Calculated properties

the Ga-doped a-Ti₀.₅₀(Si,Ge)0.50/Si₀.₅Ge₀.₅ contact (wide-cell sample 7, dopant on Ge site 5 in plane 3, with 2 Ge and 2 Si neighbors) was studied in r²SCAN, where its excess volume introduced by the dopant equals -1.27 Å³, its residual energy (dopant removed) equals 0.00018 eV and its absolute residual volume change after dopant removal equals 0.28 Å³.
a-Ti₀.₅₀Si₀.₅₀/Si interface model 20 with S_Si in plane 1 (site 1, 4 Si in the first shell) was studied in r²SCAN, where its excess volume introduced by the dopant equals -1.62 Å³, its residual energy (dopant removed) equals 0.00042 eV and its absolute residual volume change after dopant removal equals 0.15 Å³.
C for Si in the film (site 12, with 4 Ti and 4 Si as neighbours) at a contact of amorphous Ti0.33Si0.67 on Si, sample 1 was studied in r²SCAN, where its excess volume introduced by the dopant equals -7.40 Å³, its residual energy (dopant removed) equals 0.00087 eV and its absolute residual volume change after dopant removal equals 0.22 Å³.
Within r²SCAN, a-Ti₀.₅₀Si₀.₅₀/Si interface model 14 with P_Si in plane 4 (site 4, 4 Si in the first shell) is found to have an excess volume introduced by the dopant of 0.473 Å³, a residual energy (dopant removed) of -0.00016 eV and an absolute residual volume change after dopant removal of 0.11 Å³.